Computed values

According to ωB97M-V/SMD//B3LYP-D4, the aqueous oxidation of the Si-H bond of Si(SiH3)(OH)2-H (a cluster model of silicon) by peracetic acid (3 further explicit waters, etchant at 1 mol/L, multistep oxidation) (remark: this method missed its lab check) has a ΔG(INT) vs. separated reactants (adduct, 25 °C) of 55.4 kJ mol⁻¹ and a free energy of the second transition state (formation of the H-O bond with cleavage of the Si-H and O-O bonds) with respect to the isolated reactants at 25 °C of 99.6 kJ mol⁻¹.